Computed values

an O vacancy with added NH near the interface of amorphous La2O3 on amorphous SiO2, 1.8 Å into the amorphous La2O3 from interface 1 / TASK (remark: one site in one model; a metastable level in HSE06; the glass itself may hold the carrier; the passivant doesn't stay bonded at the defect; includes a wider rearrangement of the stack; an unsure charge correction; the same calculation in HSE06 missed its lab check) / +5/+4 CTL referenced to the VBM of amorphous La2O3: 0.35 eV
O vacancy in the vicinity of the a-HfO2/a-La2O3 interface, at a depth of 2.3 Å in amorphous La2O3 from interface 1, 4-fold coordinated by La / r²SCAN (remark: one site in one model; one charge is only metastable; the glass itself may hold the carrier; a lower electronic state wasn't relaxed; not converged with the cell's size; the same calculation in HSE06 missed its lab check) / -1/-2 CTL referenced to the VBM of amorphous La2O3: 3.84 eV